{"compound": "Cs2LiAl3F12", "space_group": "R-3m", "method": "DFT (r2SCAN)", "cV(298 K) [J/g·K]": 0.615}
{"compound": "LiCrMo2O8", "space_group": "P-1", "method": "r2SCAN+U", "cV(298 K) [J/g·K]": 0.576}
{"compound": "CaMg5Bi4", "space_group": "P-3m1, no. 164", "method": "r2SCAN+rVV10", "cV(298 K) [J/g·K]": 0.239}
{"compound": "Ba(OH)I·4H2O", "space_group": "P-1", "method": "r2SCAN+rVV10", "cV(298 K) [J/g·K]": 0.600}
{"compound": "Ag3VSeS3", "space_group": "R3m", "method": "r2SCAN+rVV10", "cV(298 K) [J/g·K]": 0.332}
{"compound": "Sr3SeS2", "space_group": "P-3m1, no. 164", "method": "r2SCAN+rVV10", "cV(298 K) [J/g·K]": 0.352}
{"compound": "Zn4O3S", "space_group": "I-42m, no. 121", "method": "DFT (r2SCAN)", "cV(298 K) [J/g·K]": 0.486}
{"compound": "Cd2SeS", "space_group": "I-42d, no. 122", "method": "r2SCAN+rVV10", "cV(298 K) [J/g·K]": 0.281}
{"compound": "LaYO2(O2)", "space_group": "Cm, no. 8", "method": "DFT (r2SCAN)", "cV(298 K) [J/g·K]": 0.417}
{"compound": "BaTa2O6", "space_group": "C2/m", "method": "DFT (r2SCAN)", "cV(298 K) [J/g·K]": 0.289}
{"compound": "UO2(O2)·4H2O", "space_group": "C2/c", "method": "r2SCAN+rVV10", "cV(298 K) [J/g·K]": 0.593}
{"compound": "CsCrO3Cl", "space_group": "Pnma, no. 62", "method": "DFT (r2SCAN)", "cV(298 K) [J/g·K]": 0.442}
{"compound": "BaHgO2", "space_group": "R-3m, no. 166", "method": "DFT (r2SCAN)", "cV(298 K) [J/g·K]": 0.235}
{"compound": "DySI", "space_group": "Pmmn, no. 59", "method": "r2SCAN+rVV10", "cV(298 K) [J/g·K]": 0.221}
{"compound": "GaBF4", "space_group": "Pnma, no. 62", "method": "DFT (r2SCAN)", "cV(298 K) [J/g·K]": 0.700}
{"compound": "La2HfO5", "space_group": "Cmcm", "method": "DFT (r2SCAN)", "cV(298 K) [J/g·K]": 0.307}
{"compound": "SrCaF4", "space_group": "R-3m", "method": "DFT (r2SCAN)", "cV(298 K) [J/g·K]": 0.654}
{"compound": "NaAg3HfSe4", "space_group": "P-43m", "method": "r2SCAN+rVV10", "cV(298 K) [J/g·K]": 0.257}
{"compound": "Rb2SiS3", "space_group": "C2/m, no. 12", "method": "r2SCAN+rVV10", "cV(298 K) [J/g·K]": 0.453}
{"compound": "AuF3", "space_group": "R-3c, no. 167", "method": "DFT (r2SCAN)", "cV(298 K) [J/g·K]": 0.352}
{"compound": "YMnAlO5", "space_group": "Pbam", "method": "r2SCAN+U", "cV(298 K) [J/g·K]": 0.557}
{"compound": "Hf3TiO8", "space_group": "P-1, no. 2", "method": "DFT (r2SCAN)", "cV(298 K) [J/g·K]": 0.314}
{"compound": "Cr2SiO4", "space_group": "Fddd", "method": "r2SCAN+U", "cV(298 K) [J/g·K]": 0.624}
{"compound": "CaIn2SnO6", "space_group": "R3, no. 146", "method": "DFT (r2SCAN)", "cV(298 K) [J/g·K]": 0.406}
{"compound": "BaO", "space_group": "P63/mmc, no. 194", "method": "r2SCAN+rVV10", "cV(298 K) [J/g·K]": 0.301}
{"compound": "LiDyO2", "space_group": "Pnma", "method": "DFT (r2SCAN)", "cV(298 K) [J/g·K]": 0.389}
{"compound": "NbBr4", "space_group": "C2/m, no. 12", "method": "r2SCAN+rVV10", "cV(298 K) [J/g·K]": 0.289}
{"compound": "NbVO4", "space_group": "P2/c", "method": "r2SCAN+U", "cV(298 K) [J/g·K]": 0.536}
{"compound": "Na4Mg(SCN)6", "space_group": "P-31c, no. 163", "method": "DFT (r2SCAN)", "cV(298 K) [J/g·K]": 0.938}
{"compound": "MgCdS2", "space_group": "I41/amd, no. 141", "method": "DFT (r2SCAN)", "cV(298 K) [J/g·K]": 0.463}
{"compound": "Rb2Li2GeO4", "space_group": "P-1, no. 2", "method": "DFT (r2SCAN)", "cV(298 K) [J/g·K]": 0.547}
{"compound": "AgMn2InSe4", "space_group": "I-42m, no. 121", "method": "r2SCAN+rVV10", "cV(298 K) [J/g·K]": 0.294}